First-principles data

According to r2SCAN, the (100) surface of TiVO4 (space group I-4m2, #119) (film thickness 7.5 Å) has a maximum atom-resolved spin moment of 0.843 μ_B.

At the PBE level, a (001) thin film of MgCuAl2 (approx. thickness 14 Å, Ti instead of the outermost Al) shows a near-Fermi-level density of states (DOS, window half-width ≈ 0.2 eV) of 0.532 states/eV per atom, a spin polarization ratio near the Fermi energy of 39.65 % and a maximum atom-resolved spin moment of 0.856 μ_B.